tetragonal Al1 Cu2 S4 Zn1 (I-42m)
functional: r²SCAN
nearest neighbours (Al–S): 2.27 Å
nearest neighbours (Cu–S): 2.28 Å
nearest neighbours (Zn–S): 2.33 Å